Calculated properties

When a Si atom (bonded to 2 O at 1.62 to 1.79 Å and 2 C at 1.82 to 1.83 Å; 1.7 Å from the defect's centre; 0.8 Å into the 4H-SiC from the interface) at a C vacancy (charge +2; 0.8 Å into the 4H-SiC from the interface) in a stack of SiO<sub>2</sub> on (11-20)-oriented SiC (4H polytype) is calculated with HSE06 ΔSCF (remark: atoms' shifts narrowly missed their lab check; one small model of the interface; atoms move off their sites; the frozen core made Si's shifts 12% too large in test molecules), the defect-induced shift in the Si 2p binding energy of the same atom is 2.46 eV. When a Si atom (bonded to 4 O at 1.59 to 1.63 Å; bonded to the added O; 4.3 Å into the amorphous SiO2 from the interface) at a Si dangling bond (backed by three O) with added OH (charge 0; 4.5 Å into the amorphous SiO2 from the interface) in a stack of SiO<sub>2</sub>-on-silicon system with (110) substrate orientation is calculated with HSE06 ΔSCF (remark: atoms' shifts narrowly missed their lab check; one small model of the interface; the frozen core made Si's shifts 12% too large in test molecules; includes this model's interface dipole), the Si 2p binding energy shift with respect to the average in the interior of defect-free silicon is 3.36 eV. When a Si atom (bonded to 4 O at 1.58 to 1.69 Å; 2.3 Å from the defect's centre; 2.4 Å into the amorphous SiO2 from the interface at the N face (000-1) of GaN) at interstitial H (charge +1; 3.4 Å into the amorphous SiO2 from the interface at the N face (000-1) of GaN) in a stack of SiO<sub>2</sub>/GaN structure with polar interfaces is calculated with r2SCAN ΔSCF on HSE06 geometries (remark: atoms' shifts narrowly missed their lab check; one small model of the interface; the frozen core made Si's shifts 12% too large in test molecules), the silicon 2p binding energy minus its average over the interior of the amorphous SiO<sub>2</sub> lacking the defect is 0.70 eV. We ran r2SCAN ΔSCF on HSE06 geometries on a Si atom (bonded to 3 O at 1.65 to 1.70 Å and 1 Si at 2.36 Å; 1.3 Å from the defect's centre; 1.5 Å into the amorphous SiO2 from the interface) at an O vacancy (charge -2; 0.4 Å into the amorphous SiO2 from the interface) in a stack of SiO<sub>2</sub>-covered Si<sub>3</sub>N<sub>4</sub> (remark: atoms' shifts narrowly missed their lab check; one small model of the interface; the carrier is trapped on other atoms nearby; the frozen core made Si's shifts 12% too large in test molecules; includes this model's interface dipole) and found that its silicon 2p binding energy minus its average over the interior of the amorphous Si<sub>3</sub>N<sub>4</sub> lacking the defect is -0.61 eV. We ran HSE06 ΔSCF on a Si atom (bonded to 3 O at 1.62 to 1.66 Å and 1 Si at 2.36 Å; 1.6 Å from the defect's centre; 2.9 Å into the amorphous SiO2 from the interface) at an O vacancy (charge 0; 2.0 Å into the amorphous SiO2 from the interface) in a stack of layer of (001)-oriented m-HfO<sub>2</sub> with an amorphous SiO<sub>2</sub> underlayer (remark: atoms' shifts narrowly missed their lab check; one small model of the interface; the frozen core made Si's shifts 12% too large in test molecules) and found that its silicon 2p binding energy minus its average over the interior of the amorphous SiO<sub>2</sub> lacking the defect is -1.45 eV. We ran HSE06 ΔSCF on a Si atom (bonded to 2 Si at 2.36 to 2.50 Å and 1 Ge at 2.40 Å; 2.0 Å from the defect's centre; 3.5 Å into the Si0.5Ge0.5 from the interface) at a Si vacancy (charge 0; 4.9 Å into the Si0.5Ge0.5 from the interface) in a stack of pseudomorphic Si<sub>0.5</sub>Ge<sub>0.5</sub>/Si(001) (remark: atoms' shifts narrowly missed their lab check; one small model of the interface; the frozen core made Si's shifts 12% too large in test molecules) and found that its defect-induced shift in the Si 2p binding energy of the same atom is 0.20 eV. When a Si atom (bonded to 1 O at 1.62 Å, 1 F at 1.64 Å and 2 Si at 2.34 to 2.38 Å; bonded to the added F; 0.4 Å into the Si0.75Ge0.25 from the Si0.75Ge0.25/SiO2 interface at the channel's upper face) at an O vacancy with added 2 F (charge 0; 0.2 Å into the Si0.75Ge0.25 from the Si0.75Ge0.25/SiO2 interface at the channel's upper face) in a stack of HfO2/SiO2 on Si0.75Ge0.25(001) strained to Si is calculated with HSE06 ΔSCF (remark: atoms' shifts narrowly missed their lab check; one small model of the interface; the alloy is an ordered stand-in; the frozen core made Si's shifts 12% too large in test molecules), the defect-induced shift in the Si 2p binding energy of the same atom is 0.46 eV. We ran HSE06 ΔSCF on a Si atom (bonded to 3 O at 1.60 to 1.63 Å and 1 N at 1.74 Å; bonded to the added N; 3.3 Å into the amorphous SiO2 from the interface) at an O vacancy with added N (charge +1; 1.6 Å into the amorphous SiO2 from the interface) in a stack of a-SiO<sub>2</sub>/a-InGaZnO<sub>4</sub> stack (model 2) (remark: atoms' shifts narrowly missed their lab check; one small model of the interface; the frozen core made Si's shifts 12% too large in test molecules) and found that its defect-induced shift in the Si 2p binding energy of the same atom is 1.10 eV.